Simulation summary

PaAs$_{2}$(001) (P4/nmm, No. 129) | r²SCAN+rVV10 | surface energy: 0.95 J/m²
C$_{2}$F$_{4}$ (perfluoroethylene) (P2$_{1}$/c, No. 14), (012) facet | r²SCAN+rVV10 | surface energy: 0.13 J/m²
Bi2AlSe2BrCl4 (P-1), (102) surface | r²SCAN+rVV10 (remark: may be polar) | surface energy: 0.31 J/m²
Zr$_{5}$AlSn$_{2}$(100) (I4/mcm, No. 140) | DFT-r2SCAN | surface energy: 1.63 J/m²
Ba$_{6}$Sb$_{3}$O(111) (Cmc2$_{1}$, No. 36) | r²SCAN+rVV10 | surface energy: 0.44 J/m²
ZnInGaSe$_{4}$(103) (I$\bar{4}$, No. 82) | r²SCAN+rVV10 | surface energy: 0.67 J/m²
Cs2In4O7 (P-31m), (11-22) surface | r²SCAN+rVV10 | surface energy: 1.00 J/m²
LiIn$_{5}$S$_{8}$(310) (F$\bar{4}$3m, No. 216) | DFT-r2SCAN | surface energy: 0.47 J/m²